First-principles data

| formula | space group | theory | V/N [A^3/atom] |
|---|---|---|---|
| Pt4Co | I4/mmm, No. 139 | EAM (force field) | 14.2 |
| Zn4LuCa | F-43m, No. 216 | PET-OMat-S (machine-learned potential) | 19.2 |